[r²SCAN on r²SCAN+rVV10 geometries] hydroxylated wurtzite ZnO(0001) (5.6 bridging OH/nm²), surface Zn atom (bonded to 3 O, and to Cl of the adsorbate; 1.3 Å below the adsorbate-free surface's top heavy atom) beside the adsorbed product of the step O-SnCl3* + H2O → O-SnCl2(OH)* + HCl (earlier: SnCl4 binds at O-H and loses Cl as HCl), coverage 0.92 per nm² (remark: the slab has an unscreened polarization field; the product may have lower forms): Zn Bader charge (ground state) = 1.24 e, final-state Bader charge of Zn, including the core-hole charge = 1.82 e